Calculated properties

B2F8KRb (R-3m) by r²SCAN -> effective mass of conduction electrons within the a–b plane 0.60 m_e, effective mass of electrons along the crystallographic c axis 0.59 m_e